Computed values

Calculations on an O atom (bonded to 2 Ga and 2 Zn; to 1 Ga and 3 Zn without the defect; 1.65 Å from the defect) at an O vacancy with one H 3.9 Å away (charge -1; as H on metal; the missing O was bonded to 1 Ga and 3 Zn; the metals nearest to the vacant site are Ga at 1.6 Å, Zn at 1.6 Å, Ga at 2.0 Å, Ga at 3.2 Å and Ga at 3.3 Å) in amorphous In-Ga-Zn-O (In:Ga:Zn = 1:3:2) with DFT-r2SCAN (remark: not checked against measurements; a learned potential made the glass; it may ionize in a larger cell; metals trap two of the electrons, and in HSE06 such forms are almost never as stable as charge +1; without the cell's charged background, about 0.2 eV higher per unit of positive charge; with the core hole its sign may differ) yield an initial-state O 1s core-level shift (CLS) from the mean O binding energy in the defect-free film of -0.58 eV and a defect-induced initial-state shift in the O 1s binding energy of the same atom of -0.10 eV.
Calculations on an O atom (bonded to 1 Ga and 2 Zn; 3.28 Å from the defect) at an O vacancy holding one H (charge +1; as H on metal; the missing O was bonded to 1 In and 2 Ga; nearest metals Ga at 1.7 Å, In at 2.7 Å, Ga at 2.9 Å, Ga at 3.0 Å and Zn at 3.1 Å) in amorphous In-Ga-Zn-O (In:Ga:Zn = 1:2:1) with DFT-r2SCAN (remark: not checked against measurements; a learned potential made the glass; without the cell's charged background, about 0.2 eV higher per unit of positive charge; with the core hole its sign may differ) yield an initial-state O 1s core-level shift (CLS) from the mean O binding energy in the defect-free film of -0.17 eV and a defect-induced initial-state shift in the O 1s binding energy of the same atom of 0.28 eV.
With DFT-r2SCAN, we obtain for an O atom (bonded to 2 In and 1 Ga; to 2 In, 1 Ga and 1 Zn without the defect; 2.20 Å from the defect) at interstitial H (charge -1; as a hydroxyl; nearest metals Zn at 2.3 Å, Ga at 2.3 Å, In at 2.5 Å, Ga at 2.8 Å and Ga at 3.0 Å) in amorphous In-Ga-Zn-O (In:Ga:Zn = 1:4:1) (remark: not checked against measurements; a learned potential made the glass; metals trap two of the electrons, and in HSE06 such forms are almost never as stable as charge +1; without the cell's charged background, about 0.2 eV higher per unit of positive charge; with the core hole its sign may differ) an initial-state O 1s core-level shift (CLS) from the mean O binding energy in the defect-free film of -0.23 eV and a defect-induced initial-state shift in the O 1s binding energy of the same atom of -0.48 eV.
With DFT-r2SCAN, we obtain for an O atom (bonded to 3 In and 1 Ga; 3.93 Å from the defect) at an O vacancy holding one H (charge -1; as H on metal; the missing O was bonded to 2 In and 1 Ga; nearest metals Ga at 1.5 Å, In at 1.8 Å, In at 2.3 Å, Ga at 3.0 Å and Ga at 3.3 Å) in amorphous In-Ga mixed oxide with a molar In-to-Ga ratio of 1:1 (remark: not checked against measurements; a learned potential made the glass; it may ionize in a larger cell; metals trap two of the electrons, and in HSE06 such forms are almost never as stable as charge +1; without the cell's charged background, about 0.2 eV higher per unit of positive charge; with the core hole its sign may differ) an initial-state O 1s core-level shift (CLS) from the mean O binding energy in the defect-free film of 0.63 eV and a defect-induced initial-state shift in the O 1s binding energy of the same atom of -0.02 eV.
Calculations on an O atom (bonded to 2 In and 2 Zn; 3.45 Å from the defect) at interstitial H (charge +1; as a hydroxyl; nearest metals In at 2.7 Å, In at 2.8 Å, Zn at 2.8 Å, In at 2.9 Å and In at 3.1 Å) in amorphous In-Zn mixed oxide with a molar In-to-Zn ratio of 2:1 with DFT-r2SCAN (remark: not checked against measurements; a learned potential made the glass; without the cell's charged background, about 0.2 eV higher per unit of positive charge; with the core hole its sign may differ) yield an initial-state O 1s core-level shift (CLS) from the mean O binding energy in the defect-free film of 0.47 eV and a defect-induced initial-state shift in the O 1s binding energy of the same atom of 0.01 eV.
With DFT-r2SCAN, we obtain for an O atom (neighbours Zn at 1.89 Å (which has 3 O), Zn at 1.94 Å (4 O), Zn at 1.98 Å (4 O), Zn at 2.00 Å (4 O); 3.04 Å from the defect) at an O vacancy (charge +2; the missing O was bonded to 1 In and 3 Zn; nearest metals Zn at 2.4 Å, Zn at 2.5 Å, Zn at 2.7 Å, Zn at 3.1 Å and In at 3.1 Å) in amorphous In-Zn mixed oxide with a molar In-to-Zn ratio of 1:5 (remark: not checked against measurements; a learned potential made the glass; includes a lasting rearrangement of the glass; without the cell's charged background, about 0.2 eV higher per unit of positive charge; with the core hole its sign may differ) an initial-state O 1s core-level shift (CLS) from the mean O binding energy in the defect-free film of 0.34 eV and a defect-induced initial-state shift in the O 1s binding energy of the same atom of 0.54 eV.
Calculations on an O atom (bonded to 1 Ga and 3 Zn; 3.04 Å from the defect) at interstitial H (charge -1; as H on metal; nearest metals Zn at 1.7 Å, Zn at 1.8 Å, Zn at 2.7 Å, Zn at 3.0 Å and Zn at 3.3 Å) in amorphous Ga-Zn mixed oxide with a molar Ga-to-Zn ratio of 1:2 with DFT-r2SCAN (remark: not checked against measurements; a learned potential made the glass; usually not the lowest form at this charge; includes a lasting rearrangement of the glass; without the cell's charged background, about 0.2 eV higher per unit of positive charge; with the core hole its sign may differ) yield an initial-state O 1s core-level shift (CLS) from the mean O binding energy in the defect-free film of -0.09 eV and a defect-induced initial-state shift in the O 1s binding energy of the same atom of -0.07 eV.
Calculations on an O atom (bonded to 1 Ga and 3 Zn; 2.72 Å from the defect) at an O vacancy holding one H (charge -1; as H on metal; the missing O was bonded to 1 Ga and 3 Zn; nearest metals Zn at 1.6 Å, Zn at 2.2 Å, Zn at 2.2 Å, Ga at 2.3 Å and Zn at 3.3 Å) in amorphous Ga-Zn oxide (Ga:Zn = 1:5) with DFT-r2SCAN (remark: not checked against measurements; a learned potential made the glass; it may ionize in a larger cell; metals trap two of the electrons, and in HSE06 such forms are almost never as stable as charge +1; without the cell's charged background, about 0.2 eV higher per unit of positive charge; with the core hole its sign may differ) yield an initial-state O 1s core-level shift (CLS) from the mean O binding energy in the defect-free film of -0.20 eV and a defect-induced initial-state shift in the O 1s binding energy of the same atom of 0.04 eV.
With DFT-r2SCAN, we obtain for an O atom (bonded to 3 Ga; 3.15 Å from the defect) at an O vacancy (charge 0; the missing O was bonded to 2 In and 2 Ga; nearest metals Ga at 1.6 Å, In at 2.0 Å, In at 2.2 Å, Ga at 2.2 Å and Zn at 3.5 Å) in amorphous In-Ga-Zn-O (In:Ga:Zn = 2:3:1) (remark: not checked against measurements; a learned potential made the glass; with the core hole its sign may differ) an initial-state O 1s core-level shift (CLS) from the mean O binding energy in the defect-free film of 0.56 eV and a defect-induced initial-state shift in the O 1s binding energy of the same atom of -0.19 eV.
With DFT-r2SCAN, we obtain for an O atom (bonded to 2 In and 2 Zn; 2.74 Å from the defect) at an O vacancy holding one H (charge -1; as H on metal; the missing O was bonded to 3 In and 1 Zn; nearest metals In at 1.7 Å, Zn at 1.7 Å, In at 2.1 Å, In at 2.5 Å and Ga at 3.6 Å) in InGaZnO4 in the amorphous phase (remark: not checked against measurements; a learned potential made the glass; it may ionize in a larger cell; metals trap two of the electrons, and in HSE06 such forms are almost never as stable as charge +1; without the cell's charged background, about 0.2 eV higher per unit of positive charge; with the core hole its sign may differ) an initial-state O 1s core-level shift (CLS) from the mean O binding energy in the defect-free film of 0.19 eV and a defect-induced initial-state shift in the O 1s binding energy of the same atom of -0.17 eV.
With DFT-r2SCAN, we obtain for an O atom (neighbours Zn at 1.99 Å (which has 4 O), In at 2.12 Å (4 O), In at 2.19 Å (6 O), In at 2.29 Å (5 O); 2.43 Å from the defect) at an O vacancy holding one H (charge +1; as H on metal; the missing O was bonded to 4 In; nearest metals In at 2.1 Å, In at 2.2 Å, In at 2.4 Å, In at 2.7 Å and Zn at 3.0 Å) in amorphous In-Ga-Zn-O (In:Ga:Zn = 2:1:3) (remark: not checked against measurements; a learned potential made the glass; without the cell's charged background, about 0.2 eV higher per unit of positive charge; with the core hole its sign may differ) an initial-state O 1s core-level shift (CLS) from the mean O binding energy in the defect-free film of 0.65 eV and a defect-induced initial-state shift in the O 1s binding energy of the same atom of 0.57 eV.
With DFT-r2SCAN, we obtain for an O atom (bonded to 2 In and 1 Zn; 2.88 Å from the defect) at two interstitial H from a split H2 (charge 0; as one H on metal and a hydroxyl; the metals nearest to either H are Zn at 1.6 Å, Zn at 2.5 Å, In at 2.6 Å, In at 2.6 Å and In at 2.8 Å) in amorphous In-Ga-Zn oxide (In:Ga:Zn = 1:1:2) (remark: not checked against measurements; a learned potential made the glass; with the core hole its sign may differ) an initial-state O 1s core-level shift (CLS) from the mean O binding energy in the defect-free film of -0.50 eV and a defect-induced initial-state shift in the O 1s binding energy of the same atom of -0.10 eV.